Sc20Zr7N26 [R-3m]
functional: r²SCAN
smallest principal plasma frequency ħω_p: 3.57 eV
E_p,mid/E_p,max of the three principal plasma energies: 0.92
solar absorptivity of a planar surface: 50 %
daylight transmittance at a film thickness of 200 nm: 8 %
LSPR quality factor −ε′/ε″ (λ = 555 nm): 0.00
spectral reflectance at 555 nm: 8 %

Ag₁₇Ba₂ [R3̄m, No. 166]
functional: r²SCAN
smallest principal plasma frequency ħω_p: 3.60 eV
E_p,mid/E_p,max of the three principal plasma energies: 0.79
solar absorptivity of a planar surface: 20 %
LSPR quality factor −ε′/ε″ (λ = 1064 nm): 1.08
spectral reflectance at 1064 nm: 82 %
reflectivity difference ΔR between polarisations at λ = 1064 nm: 12 points

B₄₈Nd₇Th [Pm3̄m, No. 221]
functional: r²SCAN
smallest principal plasma frequency ħω_p: 5.38 eV
E_p,mid/E_p,max of the three principal plasma energies: 1
solar absorptivity of a planar surface: 41 %
daylight transmittance at a film thickness of 200 nm: 7 %
LSPR quality factor −ε′/ε″ (λ = 555 nm): 0.00
spectral reflectance at 555 nm: 11 %

ordered Sr₀.₅Ca₀.₅NiH₃ [Fm3̄m, No. 225]
functional: r²SCAN
smallest principal plasma frequency ħω_p: 5.04 eV
E_p,mid/E_p,max of the three principal plasma energies: 1
solar absorptivity of a planar surface: 43 %
daylight transmittance at a film thickness of 10 nm: 78 %
LSPR quality factor −ε′/ε″ (λ = 633 nm): 0.00
spectral reflectance at 633 nm: 8 %

Ag₃O₅Rb₁₁ [R3̄m, No. 166]
functional: r2SCAN+rVV10
smallest principal plasma frequency ħω_p: 0.09 eV
E_p,mid/E_p,max of the three principal plasma energies: 1
solar absorptivity of a planar surface: 63 %
daylight transmittance at a film thickness of 10 nm: 86 %
LSPR quality factor −ε′/ε″ (λ = 633 nm): 0.00
spectral reflectance at 633 nm: 12 %

As₄CsNa₂ [P4/mmm, No. 123]
functional: r²SCAN
smallest principal plasma frequency ħω_p: 0.55 eV
E_p,mid/E_p,max of the three principal plasma energies: 1
solar absorptivity of a planar surface: 29 %
daylight transmittance at a film thickness of 10 nm: 66 %
LSPR quality factor −ε′/ε″ (λ = 555 nm): 7.26
spectral reflectance at 555 nm: 69 %

CCaO₃Y₃ [Pm3̄m, No. 221]
functional: r²SCAN
smallest principal plasma frequency ħω_p: 4.02 eV
E_p,mid/E_p,max of the three principal plasma energies: 1
solar absorptivity of a planar surface: 59 %
daylight transmittance at a film thickness of 200 nm: 1 %
LSPR quality factor −ε′/ε″ (λ = 555 nm): 0.00
spectral reflectance at 555 nm: 20 %

Rb14Cu30Au15 [P4/mmm], wavelength: 633, thickness: 10
functional: r²SCAN
smallest principal plasma frequency ħω_p: 0.01 eV
E_p,mid/E_p,max of the three principal plasma energies: 1
spectral reflectance at 633 nm: 18 %
LSPR quality factor −ε′/ε″ (λ = 633 nm): 0.00
lightness index L*: 55
CIELAB a*: -6

Cd₅Mg₃NSb [P4mm, No. 99], wavelength: 800, thickness: 10
functional: r²SCAN
smallest principal plasma frequency ħω_p: 0.31 eV
E_p,mid/E_p,max of the three principal plasma energies: 1

Ca3InO4 [Pm-3m], wavelength: 633, thickness: 10
functional: GGA-PBEsol
smallest principal plasma frequency ħω_p: 3.22 eV
E_p,mid/E_p,max of the three principal plasma energies: 1
width of the transparency window above the lowest plasmon: 1.12 eV
spectral reflectance at 633 nm: 6 %
LSPR quality factor −ε′/ε″ (λ = 633 nm): 0.00
lightness index L*: 38

H₃NiSr [P6₃/mmc, No. 194]
functional: r²SCAN
smallest principal plasma frequency ħω_p: 2.45 eV
E_p,mid/E_p,max of the three principal plasma energies: 0.61
solar absorptivity of a planar surface: 56 %
daylight transmittance at a film thickness of 10 nm: 69 %
LSPR quality factor −ε′/ε″ (λ = 633 nm): 0.00
spectral reflectance at 633 nm: 13 %

Nb₇O₂₁Sr₆ [R3̄, No. 148]
functional: r2SCAN+rVV10
smallest principal plasma frequency ħω_p: 3.80 eV
E_p,mid/E_p,max of the three principal plasma energies: 1
solar absorptivity of a planar surface: 41 %
daylight transmittance at a film thickness of 10 nm: 98 %
LSPR quality factor −ε′/ε″ (λ = 633 nm): 2.07
spectral reflectance at 633 nm: 64 %

BaLaN₄TiZr [P4mm, No. 99]
functional: r2SCAN+rVV10
smallest principal plasma frequency ħω_p: 2.83 eV
E_p,mid/E_p,max of the three principal plasma energies: 1
solar absorptivity of a planar surface: 70 %
daylight transmittance at a film thickness of 10 nm: 73 %
LSPR quality factor −ε′/ε″ (λ = 1550 nm): 0.00
spectral reflectance at 1550 nm: 42 %

SrTe₄Y₃ [R3̄m, No. 166]
functional: r²SCAN
smallest principal plasma frequency ħω_p: 2.53 eV
E_p,mid/E_p,max of the three principal plasma energies: 1
solar absorptivity of a planar surface: 49 %
daylight transmittance at a film thickness of 200 nm: 6 %
LSPR quality factor −ε′/ε″ (λ = 555 nm): 0.00
spectral reflectance at 555 nm: 9 %

FIn₂O₂ [Ibca, No. 73]
functional: r2SCAN+rVV10
smallest principal plasma frequency ħω_p: 2.43 eV
E_p,mid/E_p,max of the three principal plasma energies: 0.91
solar absorptivity of a planar surface: 43 %
daylight transmittance at a film thickness of 10 nm: 94 %
LSPR quality factor −ε′/ε″ (λ = 633 nm): 1.98
spectral reflectance at 633 nm: 64 %

Li₄O₈ScTi₃ [P4̄m2, No. 115]
functional: r²SCAN
smallest principal plasma frequency ħω_p: 0.21 eV
E_p,mid/E_p,max of the three principal plasma energies: 1
solar absorptivity of a planar surface: 51 %
daylight transmittance at a film thickness of 10 nm: 74 %
LSPR quality factor −ε′/ε″ (λ = 633 nm): 0.00
spectral reflectance at 633 nm: 49 %

Cs₂GaO₂ [Ibam, No. 72], wavelength: 555, thickness: 200
functional: r²SCAN
smallest principal plasma frequency ħω_p: 1.00 eV
E_p,mid/E_p,max of the three principal plasma energies: 0.64
width of the transparency window above the lowest plasmon: 4.69 eV
spectral reflectance at 555 nm: 1 %
LSPR quality factor −ε′/ε″ (λ = 555 nm): 0.00
lightness index L*: 14

CaLaNa₆Te₂ [P4/nmm, No. 129]
functional: r²SCAN
smallest principal plasma frequency ħω_p: 1.10 eV
E_p,mid/E_p,max of the three principal plasma energies: 1
solar absorptivity of a planar surface: 28 %
daylight transmittance at a film thickness of 10 nm: 83 %
LSPR quality factor −ε′/ε″ (λ = 800 nm): 3.59
spectral reflectance at 800 nm: 85 %

Ba₂MnTe₆ [Amm2, No. 38], wavelength: 633, thickness: 10
functional: r2SCAN+rVV10
smallest principal plasma frequency ħω_p: 0.04 eV
E_p,mid/E_p,max of the three principal plasma energies: 0.99
spectral reflectance at 633 nm: 64 %
LSPR quality factor −ε′/ε″ (λ = 633 nm): 1.43
lightness index L*: 76
CIELAB a*: 8

BiO₄TeY₄ [P4/mmm, No. 123]
functional: r²SCAN
smallest principal plasma frequency ħω_p: 0.01 eV
E_p,mid/E_p,max of the three principal plasma energies: 1
solar absorptivity of a planar surface: 63 %
daylight transmittance at a film thickness of 10 nm: 92 %
LSPR quality factor −ε′/ε″ (λ = 633 nm): 0.00
spectral reflectance at 633 nm: 10 %

CaY6O6N2 [Fm-3m]
functional: r²SCAN
smallest principal plasma frequency ħω_p: 4.34 eV
E_p,mid/E_p,max of the three principal plasma energies: 1
solar absorptivity of a planar surface: 49 %
daylight transmittance at a film thickness of 10 nm: 90 %
LSPR quality factor −ε′/ε″ (λ = 633 nm): 0.78
spectral reflectance at 633 nm: 43 %

MoRe₂Ti [Fm3̄m, No. 225], wavelength: 633, thickness: 10
functional: GGA-PBEsol
smallest principal plasma frequency ħω_p: 4.22 eV
E_p,mid/E_p,max of the three principal plasma energies: 1
spectral reflectance at 633 nm: 58 %
LSPR quality factor −ε′/ε″ (λ = 633 nm): 0.00
lightness index L*: 80
CIELAB a*: 1

Ga7Hf8N8S2Cl4 [P-3], wavelength: 633, thickness: 10
functional: r2SCAN+rVV10
smallest principal plasma frequency ħω_p: 0.05 eV
E_p,mid/E_p,max of the three principal plasma energies: 1
width of the transparency window above the lowest plasmon: 0.45 eV
spectral reflectance at 633 nm: 70 %
LSPR quality factor −ε′/ε″ (λ = 633 nm): 1.83
lightness index L*: 86

Ac4AsS3 [C2/m]
functional: r²SCAN
smallest principal plasma frequency ħω_p: 4.78 eV
E_p,mid/E_p,max of the three principal plasma energies: 0.95
solar absorptivity of a planar surface: 42 %
daylight transmittance at a film thickness of 200 nm: 13 %
LSPR quality factor −ε′/ε″ (λ = 555 nm): 0.00
spectral reflectance at 555 nm: 4 %